Computed values

HfTaTeSSe2 (C2/m), -0.8% biaxial strain in the (010) plane by r2SCAN+D3(BJ) → longest Te–X distance (X = first-shell neighbor) 2.813 Å, (010) out-of-plane strain 0.198 %
C5H8Te3 (C2/c), under 6 GPa by HSE06+D3 → longest Te–X distance (X = first-shell neighbor) 2.142 Å, volume change -28.34 %
Cu2HgSiS2TeSe (P1), -1.5% isotropic strain within the (001) plane by DFT-HSE06 → longest Te–X distance (X = first-shell neighbor) 2.731 Å, (001) out-of-plane strain 1.765 %
Ti2Sb2TeSe (Imm2), under 1.5 GPa by DFT-r2SCAN → longest Te–X distance (X = first-shell neighbor) 2.964 Å, volume change -1.816 %
MgPb3TeS2Se (P1), under 1.5 GPa by DFT-HSE06 → longest Te–X distance (X = first-shell neighbor) 3.271 Å, volume change -4.429 %
PtTaNbTe6 (Cm), -1.5% isotropic strain within the (001) plane by r2SCAN+rVV10 → longest Te–X distance (X = first-shell neighbor) 2.956 Å, (001) out-of-plane strain 0.600 %
Ag5Te2Se (C2/c), +2.4% isotropic strain within the (001) plane by DFT-r2SCAN → longest Te–X distance (X = first-shell neighbor) 3.026 Å, (001) out-of-plane strain -1.247 %
Sc2Sb2Se3Te3 (Pm), under 2 GPa by r2SCAN+D3(BJ) → longest Te–X distance (X = first-shell neighbor) 3.027 Å, volume change -5.563 %
Ag2SiTe3 (Imm2) by DFT-r2SCAN → longest Te–X distance (X = first-shell neighbor) 2.798 Å
TiTe3 (P21/m), +1.5% [100] uniaxial strain by r2SCAN+D3(BJ) → longest Te–X distance (X = first-shell neighbor) 3.363 Å, mean transverse normal strain -0.210 %
Mg2CdZnTe4 (Cm), -1% [001] uniaxial strain by DFT-HSE06 → longest Te–X distance (X = first-shell neighbor) 2.838 Å
Mo3WTe8 (Imm2), +1.5% biaxial strain in the (010) plane by r2SCAN+rVV10 → longest Te–X distance (X = first-shell neighbor) 2.738 Å, (010) out-of-plane strain -0.780 %